hybrid DFT (HSE06) run on copper iodide (CuI) (P3m1, trigonal), 2D sheet, 3L finished: EA = 2.59 eV; vs expt.: CuI (F-43m): electron affinity 3 eV
vdW-DF-cx run on ordered CdS₀.₆Se₀.₄ (010) surface (Cm, monoclinic), slab thickness = 6.4 Å finished: EA = 3.95 eV
DFT (r2SCAN) run on Mo₆SnS₈ (R3̄, rhombohedral), neutral interstitial H atom (Hᵢ), relative to the pure elements, supercell of 30 atoms (remark: doubtful: it includes the strain energy of another functional's geometry) finished: formation energy = 0.40 eV
PBEsol+D3 run on Bi5SbSeTe5 (P3m1), neutral Te vacancy (site 1 of 5), 36-atom cell finished: calculated energy gap between occupied and unoccupied states = 0.000 eV